{"formula": "HgCa2Br6", "sg": "No. 12", "xc": "RS-DDH", "computed largest energy gap near the Fermi level [eV]": 4.021, "computed energy separation between the highest filled and lowest empty states [eV]": 4.021}